Calculated properties

Compound; System; Functional; Remark; Result
low-density non-crystalline InGaZnO4 (mass density 5.24 g/cm³); "O atom (of a hydroxyl; neighbours Zn at 2.20 Å (which has 4 O), In at 2.21 Å (5 O), In at 2.26 Å (5 O); H at 0.975 Å; 0.97 Å from the defect) at interstitial H (charge +1; as a hydroxyl; nearest metals Zn at 2.6 Å, In at 2.6 Å, In at 2.7 Å, Zn at 2.9 Å and Zn at 3.1 Å)"; HSE06 ΔSCF on r2SCAN geometries; "a learned potential made the glass; without the cell's charged background, about 0.2 eV higher per unit of positive charge"; O 1s core-level shift (CLS) from the mean O binding energy in the pristine film 2.10 eV
hydroxylated α-cristobalite SiO2(101) with 4.9 single silanols per nm²; "reaction O-Hf(NEt2)3* + H2S → O-Hf(NEt2)2(SH)* + HNEt2 (co-reactant's ligand exchange; following O-H* + Hf(NEt2)4 → O-Hf(NEt2)3* + HNEt2; the grafted Hf is bonded to one O and one OH of the surface), surface cell area 1.63 nm²"; transition-state theory on HSE06-D3(BJ)//r2SCAN+rVV10; "r2SCAN+rVV10 missed its lab check on barriers; a higher saddle may lie on the way; a lower path may exist"; "log10 of the rate coefficient in s⁻¹ for crossing the barrier out of the adsorbed state at 300 °C 5.4; log10 of the rate coefficient in s⁻¹ for crossing the barrier out of the adsorbed state at 400 °C 6.5"